* rhodium diarsenide (RhAs2) in P21/c, #14, conduction-band electrons: HSE06 + spin-orbit coupling thermoelectric power at 600 K and a carrier density of 1e+18 cm⁻³ -648 μV/K, thermoelectric power at 600 K and a carrier density of 1e+19 cm⁻³ -528 μV/K, thermoelectric power at 600 K and a carrier density of 1e+20 cm⁻³ -336 μV/K, thermoelectric power at 600 K and a carrier density of 1e+21 cm⁻³ -159 μV/K
* NaAlH4 in I41/a, electrons: r2SCAN + spin-orbit coupling thermoelectric power at 600 K and a carrier density of 1e+18 cm⁻³ -631 μV/K, thermoelectric power at 600 K and a carrier density of 1e+19 cm⁻³ -435 μV/K, thermoelectric power at 600 K and a carrier density of 1e+20 cm⁻³ -256 μV/K, thermoelectric power at 600 K and a carrier density of 1e+21 cm⁻³ -134 μV/K
* YAlC in Cmcm, #63, conduction-band electrons: r2SCAN + spin-orbit coupling (remark: The undoped crystal's own electrons and holes change the coefficient by 10 μV/K or more up to 10²¹ per cm³ at 300 K, up to 10²¹ at 600 K and up to 10²¹ at 900 K, and the second set's often at heavier doping and lower temperature too. Those values hang on the overlap, and on giving electrons and holes the same relaxation time. r2SCAN can close a real gap. HSE06 gives these bands no gap) thermoelectric power at 600 K and a carrier density of 1e+18 cm⁻³ -15 μV/K, thermoelectric power at 600 K and a carrier density of 1e+19 cm⁻³ -15 μV/K, thermoelectric power at 600 K and a carrier density of 1e+20 cm⁻³ -15 μV/K, thermoelectric power at 600 K and a carrier density of 1e+21 cm⁻³ -11 μV/K
* Lu2WO6 in P2/c, #13, conduction-band electrons: r2SCAN + spin-orbit coupling (remark: The electrons are so heavy that they may hop rather than move in bands, which the calculation assumes) thermoelectric power at 600 K and a carrier density of 1e+18 cm⁻³ -782 μV/K, thermoelectric power at 600 K and a carrier density of 1e+19 cm⁻³ -584 μV/K, thermoelectric power at 600 K and a carrier density of 1e+20 cm⁻³ -386 μV/K, thermoelectric power at 600 K and a carrier density of 1e+21 cm⁻³ -191 μV/K
* Sr2WO5 in C2/c, #15, p-type transport: HSE06 + spin-orbit coupling thermoelectric power at 600 K and a carrier density of 1e+18 cm⁻³ 697 μV/K, thermoelectric power at 600 K and a carrier density of 1e+19 cm⁻³ 499 μV/K, thermoelectric power at 600 K and a carrier density of 1e+20 cm⁻³ 303 μV/K, thermoelectric power at 600 K and a carrier density of 1e+21 cm⁻³ 126 μV/K
* AsTeSe2 in P1, holes: r2SCAN + spin-orbit coupling (remark: The undoped crystal's own electrons and holes change the coefficient by 10 μV/K or more up to 10¹⁸ per cm³ at 900 K, and the second set's often at heavier doping and lower temperature too. Those values hang on the gap, and on giving electrons and holes the same relaxation time. r2SCAN usually makes a gap too narrow. HSE06 gives these bands a gap of 1.35 eV) thermoelectric power at 600 K and a carrier density of 1e+18 cm⁻³ 618 μV/K, thermoelectric power at 600 K and a carrier density of 1e+19 cm⁻³ 421 μV/K, thermoelectric power at 600 K and a carrier density of 1e+20 cm⁻³ 230 μV/K, thermoelectric power at 600 K and a carrier density of 1e+21 cm⁻³ 74 μV/K
* Sr5As2P6 in C2/m, #12, p-type transport: r2SCAN + spin-orbit coupling (remark: The undoped crystal's own electrons and holes change the coefficient by 10 μV/K or more up to 10¹⁸ per cm³ at 900 K, and the second set's often at heavier doping and lower temperature too. Those values hang on the gap, and on giving electrons and holes the same relaxation time. r2SCAN usually makes a gap too narrow. HSE06 gives these bands a gap of 1.70 eV) thermoelectric power at 600 K and a carrier density of 1e+18 cm⁻³ 649 μV/K, thermoelectric power at 600 K and a carrier density of 1e+19 cm⁻³ 452 μV/K, thermoelectric power at 600 K and a carrier density of 1e+20 cm⁻³ 260 μV/K, thermoelectric power at 600 K and a carrier density of 1e+21 cm⁻³ 108 μV/K
* praseodymium bromide (PrBr3) in P63/m, #176, p-type transport: r2SCAN + spin-orbit coupling thermoelectric power at 600 K and a carrier density of 1e+18 cm⁻³ 719 μV/K, thermoelectric power at 600 K and a carrier density of 1e+19 cm⁻³ 521 μV/K, thermoelectric power at 600 K and a carrier density of 1e+20 cm⁻³ 326 μV/K, thermoelectric power at 600 K and a carrier density of 1e+21 cm⁻³ 148 μV/K